Calculated properties

Task: estimate the harmonic transition-state theory on rev-vdW-DF2 result for the reaction Rh(CH2CHCH2)3* + O* → Rh(CH2CHCH2)2* + CH2CH(CH2)O* on Rh(211) precovered with 7.9 O per nm² (1.78 nm² cell) (remark: this method missed its lab check on clean surfaces' barriers; the layer rearranges into a higher form than its reference, and a lower one may exist; the barrier may be far too high, as the path may not begin at the reactant's lowest pose; the surface itself rearranges; only an estimate, as no saddle converged; may be too fast, as any rise to the separated fragments isn't counted).
Answer: log10 of the forward rate coefficient in s⁻¹ per surface site at 200 °C, for unit coverages of the reactants -10.8, log10 of the forward rate coefficient in s⁻¹ per surface site at 300 °C, for unit coverages of the reactants -6.4 and log10 of the forward rate coefficient in s⁻¹ per surface site at 400 °C, for unit coverages of the reactants -3.4

Task: estimate the harmonic transition-state theory on rev-vdW-DF2 result for the Ir(CHD)* + O* → Ir(cyclo-CH2CHCHCHCHCH)* + OH* step on Ir(100) (chd: 1,3-cyclohexadiene) (remark: this method missed its lab check on barriers).
Answer: log10 of the forward rate coefficient in s⁻¹ per surface site at 200 °C, for unit coverages of the reactants 5.1, log10 of the forward rate coefficient in s⁻¹ per surface site at 300 °C, for unit coverages of the reactants 6.5, log10 of the forward rate coefficient in s⁻¹ per surface site at 400 °C, for unit coverages of the reactants 7.4 and log10 of the reverse rate constant in s⁻¹ at 300 °C, per site at unit coverages 3.0

Q: What does harmonic transition-state theory on optB88-vdW//rev-vdW-DF2 give for the splitting of surface-bound CH3OH into surface-bound CH2OH and H on the ruthenium (0001) surface already carrying 1.9 cyclopentadienyl ligands per square nanometer (1.59 nm² cell) (remark: the same calculation in rev-vdW-DF2 missed its lab check on clean surfaces' barriers)?
A: The log10 of the forward rate coefficient in s⁻¹ at 200 °C is 5.2, the log10 of the forward rate coefficient in s⁻¹ at 300 °C is 6.4, the log10 of the forward rate coefficient in s⁻¹ at 400 °C is 7.2 and the log10 of the reverse rate constant in s⁻¹ at 300 °C, per site at unit coverages is 5.4.